rev-vdW-DF2 predicts that the band of the bend of SiH bonded to Ru and three Si (the higher in wavenumber of 2 such; one mode per cell) at the reacting site after the step Si-H* + RuCp2 → Si-Ru(C5H5)* + CpH on H-passivated Si(100)-2×1 surface made up of H–Si–Si–H dimers (1.2 nm² supercell) (remark: the product may have lower forms) has a harmonic frequency of 733 cm⁻¹.